Computed values

Co3Ni [Pm-3m], at 8 GPa by vdW-DF-cx (remark: doubtful: it includes the strain energy of another functional's geometry) -> enthalpy relative to the P-6m2 phase 9.60 meV/atom